Simulation summary

- Ne in Im-3m, at 1.5 GPa: HSE06+D3 computed smallest direct gap 15.02 eV; vs experiment: Ne (solid, Fm-3m) at ambient pressure: band gap = 21.58 eV
- TiMnO3 in R3c, #161: LAK computed smallest direct gap 1.802 eV